1. amorphous HfO2 surface with an OH density of 6.7 nm⁻², reaction C2H5S2* → C2H4S + S* + H* at a full inhibitor layer of 1,2-ethanedithiol (bound by ethanedithiol + OH* → C2H5S2* + H2O; 3.3 per nm²), 1.19 nm² cell: transition-state theory on r²SCAN+rVV10 (remark: this method missed its lab check on layers' densities and losses; one patch of a glass that a learned potential made; the loss may only thin the layer; with estimated vibrations) log10 of the site-normalised net rate (s⁻¹) at 150 °C, parallel reactions not considered -11.8, log10 of the site-normalised net rate (s⁻¹) at 250 °C, parallel reactions not considered -7.0, log10 of the site-normalised net rate (s⁻¹) at 350 °C, parallel reactions not considered -3.7, log10 of the site-normalised net rate (s⁻¹) at 450 °C, parallel reactions not considered -1.3